{"formula": "cluster of 4 antimony atoms on a (0001)-oriented 4H-SiC substrate passivated with one H per uppermost Si atom", "case": "lowest heaped or upright form", "xc": "r2SCAN+rVV10", "shortest Sb-Sb bond length in the cluster [angstrom]": 2.82, "shortest distance to a surface H atom [angstrom]": 3.33, "net Bader charge of the cluster [e]": 0.04, "Hirshfeld-partitioned net spin moment on the supported cluster [Bohr magnetons]": 0.0, "E_adh (vs. isolated cluster at its as-adsorbed geometry, positive if bound) [eV]": 0.41}
{"formula": "a 6-atom Sb cluster on bare InP(110)", "case": "lowest heaped or upright form", "xc": "r2SCAN+rVV10", "shortest Sb-Sb bond length in the cluster [angstrom]": 2.87, "shortest distance to a surface P atom [angstrom]": 2.49, "net Bader charge of the cluster [e]": 0.22, "Hirshfeld-partitioned net spin moment on the supported cluster [Bohr magnetons]": 0.0, "E_adh (vs. isolated cluster at its as-adsorbed geometry, positive if bound) [eV]": 6.82}